{"formula": "elpasolite Cs2KScCl6", "case": "(110) surface plane, 15.7 Å slab", "xc": "DFT (LDA)", "ionization potential [eV]": 6.7}